Computed values

Formula & Symmetry & Case & Functional & Grain-interior phonon thermal conductivity parallel to a at 100 nm grain size [W/m·K] & Lattice thermal conductivity along the b axis within a single 100 nm grain [W/m·K] & c-axis κ$_{ph}$ within one 100 nm crystallite [W/m·K] \\
\hline
LiHo$_{3}$Ge$_{2}$O$_{8}$F$_{2}$ & C2/c & T = 600 K & r²SCAN & 1.4 & 1.4 & 1.5 \\
SrMg2Sb2 & P-3m1 & at 600 K & r2SCAN+rVV10 & 2.9 & 2.9 & 2.7 \\
CdSbS$_{2}$Br & C2/m & T = 300 K & r2SCAN+rVV10 & 0.62 & 1.5 & 0.57 \\
wadsleyite (Mg2SiO4) & Imma & at 300 K & r²SCAN & 14 & 11 & 9.5 \\
Fe2PdO5 & C2/c & at 600 K & r2SCAN+U & 3.3 & 3.9 & 4.1 \\
GaVO$_{4}$ & Cmcm & T = 600 K & r²SCAN & 5.2 & 4.1 & 4.3 \\
BaCdAsF & P4/nmm & T = 300 K & r²SCAN & 2.5 & 2.5 & 1.3 \\
Ge$_{3}$Te$_{2}$Se & P3m1 & T = 300 K & r2SCAN+rVV10 & 2.1 & 2.1 & 1.0 \\
Ba$_{6}$Y$_{2}$W$_{3}$O$_{18}$ & R$\bar{3}$m & T = 300 K & r²SCAN & 1.9 & 1.9 & 1.2 \\
Cu$_{3}$AsSe$_{2}$S$_{2}$ & Fmm2 & T = 300 K & r²SCAN & 2.2 & 2.2 & 1.6 \\
YPS & Pnma & T = 600 K & r²SCAN & 2.9 & 3.7 & 1.5 \\
Y$_{3}$RhO$_{6}$ & R$\bar{3}$ & T = 300 K & r²SCAN & 7.2 & 7.2 & 4.9 \\
CuGeAsS & R3m & T = 300 K & r²SCAN & 7.2 & 7.2 & 4.7 \\
Na$_{2}$Dy$_{2}$B$_{2}$TeO$_{10}$ & P2$_{1}$/c & T = 300 K & r²SCAN & 1.9 & 2.3 & 2.9 \\
baddeleyite-type NbON & P2$_{1}$/c & T = 300 K & r²SCAN & 11 & 13 & 12 \\
SrVO$_{3}$ & P2$_{1}$/m & T = 600 K & r2SCAN+U & 1.9 & 2.9 & 1.2 \\